Simulation summary

At the r2SCAN+rVV10 level, Cs3Zr2Cl9 (P63/mmc) shows a ρ_calc of 3.57 g/cm^3, an E_hull (compound itself excluded from the hull) of 7 meV/atom and an atomisation energy per atom of 4.18 eV per atom.

According to r2SCAN meta-GGA, BaO₆SrTc₂ (No. 123) has a ρ_calc of 6.72 g/cm^3 and an atomisation energy per atom of 5.76 eV per atom.

According to r2SCAN meta-GGA, HNNb₂ (No. 194) has a ρ_calc of 7.99 g/cm^3, an atomisation energy per atom of 5.76 eV per atom and a total density of states (TDOS) at E_F of 0.24 per eV per atom.

At the r2SCAN meta-GGA level, Ruddlesden-Popper distrontium titanate shows a ρ_calc of 5.01 g/cm^3, an E_hull (compound itself excluded from the hull) of -11 meV/atom and an atomisation energy per atom of 6.15 eV per atom. In experiments on it, the density is 4.7 g/cm³.

According to r2SCAN+U, Cr₅F₂₄Li₆Na₄ (No. 81) has a ρ_calc of 3.37 g/cm^3 and an E_hull (compound itself excluded from the hull) of 23 meV/atom.

According to r2SCAN+rVV10, orthorhombic BiSbSe₃ (No. 62) has a ρ_calc of 6.74 g/cm^3, an E_hull (compound itself excluded from the hull) of 5 meV/atom and an atomisation energy per atom of 3.05 eV per atom.

According to r2SCAN meta-GGA, AgHoSe₂ (No. 156) has a ρ_calc of 6.85 g/cm^3 and an E_hull (compound itself excluded from the hull) of 18 meV/atom. In experiments on AgHoSe2 (tetragonal, AgYbS2 type, I41md), the density is 7.42 g/cm³ (X-ray).

At the r2SCAN+rVV10 level, LaNi₅P₃ (No. 63) shows a ρ_calc of 7.31 g/cm^3, an E_hull (compound itself excluded from the hull) of -75 meV/atom, an atomisation energy per atom of 5.26 eV per atom and a total density of states (TDOS) at E_F of 0.63 per eV per atom.